First-principles data

When RbCu2Zn2As3 (P-4m2) is calculated with PET-OMat-S (machine-learned potential) (remark: without LO-TO splitting), the highest zone-center phonon frequency is 209 cm-1. When C22H19NOSe (P1) is calculated with HSE06+D3(BJ) (remark: without LO-TO splitting), the highest zone-center phonon frequency is 3230 cm-1.